r²SCAN+rVV10 gives P21/c ZrO2 with 12.5% of the cations replaced by Sb, charge-balanced by O vacancies at 3.12% site concentration (stress-free, one quasi-random Zr28Sb4O62 cell) an average Bader charge of Sb of 1.99 e, an average Bader charge of Zr of 2.68 e and an average Bader charge of O of -1.34 e.
HSE gives interstitial H in a non-crystalline In-Ga-Zn mixed oxide (In:Ga:Zn = 2:1:2 by moles of metal) (161-atom sample no. 1, Fermi level at the conduction band minimum, against ½H2) (remark: a learned potential made the glass; not checked against measurements) a minimum formation energy among the sites for charge +1 of -1.06 eV and a most-stable-site formation energy (charge -1, only hydridic H counted at -1) of 1.09 eV.
BEEF-vdW on rescaled rev-vdW-DF2 geometries gives the Al3Sc(111) slab with one Cu atom substituted at the Sc site 0.2 Å below its Al/Sc-terminated surface (remark: the same calculation in rev-vdW-DF2 missed its lab check on pure metals) a formation energy of substitutional Cu on the Sc site (referenced to the elemental solids) of 1.94 eV and an energy change on moving the impurity to this site from an equivalent site 4.9 Å below the surface of -0.55 eV.
HSE predicts that a substitutional erbium impurity at the zirconium site in ZrHfO4 (space group P-1, No. 2) (an ordered alloy) (remark: not checked against measurements) has a highest thermodynamically stable charge state of 1 e and a lowest stable charge state of -1 e.
scalar-relativistic ωB97M-V predicts that a single gas-phase pair of neutral B and Sc atoms (lowest electronic state found, head-on collision, by centre-of-mass energy) (remark: not checked against measurements) has a minimum internuclear distance at a collision energy of 1 eV of 1.526 Å, a minimum internuclear distance at a collision energy of 3 eV of 1.372 Å, a minimum internuclear distance at a collision energy of 10 eV of 1.134 Å, a minimum internuclear distance at a collision energy of 30 eV of 0.926 Å, a minimum internuclear distance at a collision energy of 100 eV of 0.707 Å and a minimum internuclear distance at a collision energy of 300 eV of 0.4943 Å.
HSE06-D3//r²SCAN+rVV10 predicts that AlMe2Cl adsorbed on bare α-MoO3(010) (coverage 0.77 per nm², intact) (remark: not checked against measurements; the gap nearly closes, so it's sensitive to the cell and method; at best metastable, as a reacted form is lower in r2SCAN+rVV10) has an Ead with ½ E([AlMe2Cl]2) as the gas-phase reference of -0.12 eV.
ωB97M-V with measured sublimation enthalpies gives the reaction Rh(CH2CHCH2)(CO)2(g) + 5/2 HCHO(g) → Rh(s) + CH3CHCH2(g) + 9/2 CO(g) + 2 H2(g) (remark: this method missed its lab check) an enthalpy of reaction at 298 K of -0.41 eV.
r²SCAN predicts that an O atom (of a hydroxyl; neighbours Ga at 1.85 Å (which has 4 O), Ga at 1.99 Å (5 O); H at 0.982 Å; 0.98 Å from the defect) at interstitial H (charge +1; as a hydroxyl; nearest metals Ga at 2.3 Å, Zn at 2.5 Å, Zn at 2.6 Å, Ga at 2.6 Å and Zn at 2.8 Å) in amorphous InGaZnO4 quenched at 270 K/ps (remark: not checked against measurements; a learned potential made the glass; includes a lasting rearrangement of the glass; without the cell's charged background, about 0.2 eV higher per unit of positive charge; with the core hole its sign may differ) has an initial-state ΔBE(O 1s) vs. the O mean in the defect-free film of 0.69 eV and an O 1s BE shift (initial state only, same atom, defective minus pristine) of 1.08 eV.
r²SCAN+rVV10//rev-vdW-DF2 predicts that splitting of Ti(NH3)Cl3* into TiCl3* + NH3* on the mixed nitrogen/titanium-terminated TiN(100) surface (remark: this method puts whole depositions too far uphill) has a surface reaction energy ΔE, each adsorbate in its own cell of 0.24 eV.
HSE06 on r²SCAN geometries predicts that an In atom (bonded to 5 O and 1 H; to 6 O without the defect; 2.28 Å from the defect) at an O vacancy holding one H (charge +1; as H on metal; the missing O was bonded to 2 In, 1 Ga and 1 Zn; nearest metals In at 2.1 Å, In at 2.3 Å, Ga at 2.3 Å, Zn at 3.0 Å and Zn at 3.4 Å) in amorphous In-Ga-Zn oxide (In:Ga:Zn = 2:1:3) (remark: such values missed their lab check, which had only other elements; a learned potential made the glass; the sign means little, as η is near 1) has a ¹¹⁵In C_Q of -281 MHz.
one-shot HSE06 on r²SCAN+rVV10 orbitals and geometries predicts that a free-standing (001) film of 6 cation layers cut from monoclinic (P21/c) HfO2 (2×1 cell, bare, doped with 2 Gd for Hf and 1 O vacancy per 53 Å² cell, dopants in the outermost cation layer) (remark: the same calculation in r2SCAN+rVV10 missed its lab check; includes a lasting rearrangement of the host; the doped film is only metastable with the dopants in the middle) has an E_seg vs. mid-film position (negative = favourable) of -1.047 eV per Gd.
LAK on r²SCAN geometries gives an O atom (neighbours Ga at 1.87 Å (which has 4 O), In at 2.19 Å (5 O), In at 2.26 Å (4 O), In at 2.65 Å (6 O); 3.09 Å from the defect) at an O vacancy (charge +1; the missing O was bonded to 2 In and 1 Ga; nearest metals Ga at 1.7 Å, In at 1.9 Å, In at 2.7 Å, Ga at 3.1 Å and Ga at 3.3 Å) in In-Ga-O in the amorphous phase (In:Ga at. ratio 1:1) (remark: not checked against measurements; a learned potential made the glass; this form is never the stable one in HSE06) a ¹⁷O Fermi contact term of -66.4 MHz, a principal ¹⁷O hyperfine coupling constant of smallest magnitude of -50.0 MHz, an intermediate-magnitude principal value of the ¹⁷O hyperfine tensor of -50.5 MHz and a principal value of A(¹⁷O) with the largest magnitude of -98.8 MHz.